{"formula": "a bilayer of WSSe (S-W-Se from the bottom) on MoSe2 sliding from AbA BcB to AbA CaC stacking", "case": "sites lettered from the bottom, anions in capitals, strained to a common lattice", "xc": "DFT-LDA", "remark": "not checked against measurements", "peak interlayer shear stress (out of AbA BcB stacking) [MPa]": 700}